| Formula | Case | Functional | Remark | Shortest B-Ir distance (adsorbate B, surface Ir) [angstrom] | Shortest H-Ir distance (adsorbate H, surface Ir) [angstrom] | Longest boron-hydrogen bond length in the adsorbate [angstrom] |
|---|---|---|---|---|---|---|
| BH3 adsorbed on Ir(111) precovered with 3.1 acac per nm² | 1.61 nm² cell, acac: acetylacetonate | rev-vdW-DF2 | an adsorbed state may be short-lived; the layer has a lower arrangement that the search missed; the search may have missed a lower arrangement of the layer | 2.12 | 1.80 | 1.34 |